AlP/In0.3125Al0.5Ga0.1875P on AlP(001); HSE06+SOC; electron barrier from the first layer into the second 0.245 eV; hole barrier from the first layer into the second -0.427 eV; computed first layer's gap 2.25 eV; computed second layer's gap 2.07 eV
SrSnxTi1−xO3 (x = 0.25)/YxBi1−xScO3 (x = 0.5) heterojunction on a (001) SrTiO3 substrate; a dielectric-dependent hybrid+SOC (remark: this method failed a lab check: barrier for electrons); electron barrier from the first layer into the second 1.43 eV